Simulation summary

With r²SCAN, we obtain for the (101) surface of Mg3Pt17Ga4 (space group P422) a specific surface energy of 1.83 J/m². Calculations on Cs2NaAl2AsSe3 (space group Pnma) with r2SCAN+rVV10 yield an E_f of -1.17 eV atom⁻¹. Calculations on Na2CdTe2 (space group Cmc21) with r2SCAN+rVV10 yield a magnetic moment per atom of 0.00 μB per atom. Calculations on Cs2NaYH3F3 (space group R-3m) with r²SCAN yield a calculated E_g of 3.47 eV. With r2SCAN+U, we obtain for CrSiO3 (space group Pnma) an E_f of -2.55 eV atom⁻¹. Calculations on Ca4SbSe3 (space group Immm) with r2SCAN+rVV10 yield a compression modulus of 46 GPa. With r2SCAN+rVV10, we obtain for Bi3Ga5O12 (space group Ia-3d) a G of 73 GPa and a Young's modulus of elasticity of 191 GPa. With r²SCAN, we obtain for Ti5C3O2 (space group C2/m) a G of 174 GPa and a Young's modulus of elasticity of 424 GPa. Calculations on the (001) surface of CuSc2InS4 (space group P2/m) with r2SCAN+rVV10 yield a valence band maximum below the vacuum level of 4.85 eV. Calculations on a (110)-oriented surface of CsBiTe2 (space group C2/c) with r2SCAN+rVV10 yield a valence band maximum below the vacuum level of 3.93 eV. As measured, Ga2O3 (C2/m) has a cohesive energy of 4.94 eV per atom (heats of formation). As measured, Ga2O3 (α (corundum type), R-3c) has a density of 6.4762 g/cm³ (297 K, X-ray density). With r2SCAN+rVV10, we obtain for Ga2O3 (space group P-3m1) a D_calc of 5.61 g/cm3, an energy relative to the most stable decomposition products of 169 meV atom⁻¹ and a crystal binding energy relative to isolated atoms of 4.90 eV atom⁻¹. With r²SCAN, we obtain for half-Heusler YPdSb a G of 48 GPa and a Young's modulus of elasticity of 123 GPa. With r²SCAN, we obtain for LaO(NO3) (space group Amm2) a mean atomic volume of 13.2 A^3/atom. With r²SCAN, we obtain for a (001)-oriented surface of Ba16TiOsW6O40 (space group Cm) (remark: may be polar) a specific surface energy of 0.57 J/m². With HSE06, we obtain for CuSbS (space group Pnma) a calculated direct gap E_g^dir of 0.65 eV and a calculated band gap including spin-orbit coupling of 0.58 eV. Calculations on Ba2ZnNiO5 (space group Amm2) with r2SCAN+U yield an E_f of -2.01 eV atom⁻¹. With r2SCAN+rVV10, we obtain for the (0001) surface of RbYS2 (space group R-3m) a specific surface energy of 0.64 J/m². With r2SCAN+U, we obtain for titanite-type MnSi2O5 a largest atomic magnetic moment of 4.19 Bohr magnetons, a saturation magnetization of 0.00 T and a min(E_non-FM) − E_FM of -3 meV per magnetic atom. Calculations on InSiTe3 (space group P-31m) with HSE06+D3 yield a magnetic moment per atom of 0.00 μB per atom. Calculations on MnV4O8(AsO4)3 (space group P-4) with r2SCAN+rVV10 yield an E_f of -1.91 eV atom⁻¹. Calculations on TiP2O7 (space group P-1) with r2SCAN+rVV10 yield a magnetic moment per atom of 0.00 μB per atom. Calculations on a (21-30)-oriented surface of RhGaAl2 (space group P63/mmc) with r²SCAN yield a vacuum work function of 4.48 eV. With r2SCAN+D4, we obtain for BSCl (space group P-3m1) a D_calc of 2.59 g/cm3 and an energy relative to the most stable decomposition products of 60 meV atom⁻¹. With r²SCAN, we obtain for RbScZr2O2N2 (space group R3m) a G of 89 GPa and a Young's modulus of elasticity of 224 GPa.